Computed values

Crystal; Space group; Case; Method; Remark; Result
tetragonal Hf2ZrRh; P4/mmm, #123; -1.6% [110] uniaxial strain; PBEsol+DMFT; -; "long-time d-shell moment in the paramagnet (maximum over sites) 0.073 Bohr magnetons; maximum instantaneous local moment of a d shell 1.231 Bohr magnetons; mass enhancement factor 1.026"
triclinic Na2InAsIBr5; P1, #1; -; DFT-r2SCAN; without LO-TO splitting; highest-frequency Γ mode without LO–TO splitting 176 cm^-1
monoclinic CdHg4SeS2Te2; Cm, #8; -; SevenNet-l3i5 (machine-learned potential); -; incompressibility 40 GPa
monoclinic In3GaP3As; Cm, #8; +1.2% (001) biaxial strain; evGW@r2SCAN; -; theoretical E_g^dir 1.081 eV
trigonal LiIrSe2; P-3m1, #164; -; DFT (LDA); -; CBM effective mass 0.29 mₑ
WMoTe4; R3m; -; DFT-r2SCAN; -; theoretical electronic band gap 1.0 eV
rhombohedral NaSrP; R-3m, #166; -; SOGGA; doubtful; hole eff. mass (directional harmonic avg.) 0.556 mₑ
orthorhombic WRuIr2; Amm2, #38; -; HSE03+SOC; -; volume 14 Å3/atom
B3PAsSb; P3m1; -; mTASK; -; theoretical E_g^dir 1.890 eV
rhombohedral ZnAlPS; R3m, #160; +2% equibiaxial strain in (10-10), other strain components zero; DFT-r2SCAN; -; "average nearest-neighbor distance 2.349 Å; minimum first-shell coordination distance d_min of S 2.335 Å; first-shell S bond distance (max.) 2.422 Å"
orthorhombic La3Y3Zn3AlSn2; Imm2, #44; -; DFT-PBEsol; -; N(E) within ~0.4 eV of E_F 0.654 states/eV per atom
tetragonal Ba3SiO5; I4/mcm, #140; -; HSE03; -; theoretical electronic band gap 4.8 eV
TaZr2Si3C6; P3m1; -; DFT-PBEsol; -; theoretical electronic band gap 0.0 eV
Al6P5As; P3m1; -; DFT-r2SCAN; -; volume 21 Å3/atom
orthorhombic Mg3ZnY2Si4; Fmmm, #69; -; HSE12; -; incompressibility 79 GPa
ZnTiGa2; P4/mmm; -; HSE03; without LO-TO splitting; highest-frequency Γ mode without LO–TO splitting 271 cm^-1